Computed values

Crystal; Symmetry; Functional; Remark; Energy of mixing from CsInSe2 and CsGaSe2 in the C2/c structure [meV/atom]
monoclinic ordered CsIn₀.₅Ga₀.₅Se₂; C2; HSE06 hybrid DFT; doubtful: it includes the strain energy of another functional's geometry; 4.521